Calculated properties

formula  symmetry  functional  result
rubidium cobalt fluoride (Rb₂Co₃F₈)  C2/m  r2SCAN+U  E_above_hull 59 meV atom⁻¹; ρ_calc 3.88 g/cm3
Ni-Ru-Ir compound NiRu₄Ir  Amm2  DFT (r2SCAN)  E_f 0.03 eV/atom
rubidium yttrium vanadium chloride (RbYVCl₆)  P3̄1c  r2SCAN+U+rVV10  calculated bandgap 3.30 eV
B-type AlP3O9  P21/c  DFT (r2SCAN)  Al-site Vzz -0.31 ×10²¹ V/m²; electric field gradient asymmetry η at the aluminum nucleus 0.52; magnitude of CQ(Al) 1.10 MHz; maximum aluminum nuclear quadrupole resonance (NQR) frequency 0.316 MHz